a-Ga2O3, Ga atom (bonded to 6 O; 3.27 Å from the defect) at an O vacancy holding two H (charge +2; as one H on metal and a hydroxyl; the missing O was bonded to 3 Ga; nearest metals Ga at 1.8 Å, Ga at 1.8 Å, Ga at 2.6 Å, Ga at 3.1 Å and Ga at 3.5 Å) by DFT (r2SCAN) (remark: such values missed their lab check; a learned potential made the glass) => ⁷¹Ga quadrupole coupling constant (C_Q) 7.3 MHz, quadrupole asymmetry parameter η 0.39
first transition state in the aqueous oxidation of the Si-H bond of Si(GeH3)3-H (a cluster model of SiGe) by H2O2, 3 further explicit waters, etchant at 1 mol/L, multistep oxidation; at this point: Si-O forms and 2 H transfers by B3LYP-D4/C-PCM => Si–H distance to the leaving group 1.494 Å, magnitude of the unstable-mode frequency 450 cm⁻¹, internuclear distance of the nascent Si–O bond 1.979 Å, angle between the incoming and leaving groups at the reaction center 86 °